Simulation summary

r²SCAN predicts that C11b WSi2 with P substituted on Si sites at the (114)[1-10] symmetric tilt grain boundary (replacing Si at the most compressed boundary site, coverage of one solute atom per 0.82 nm²) (remark: not checked against measurements) has a segregation energy relative to a substitutional site in bulk WSi2 (negative = favorable segregation) of -0.24 eV.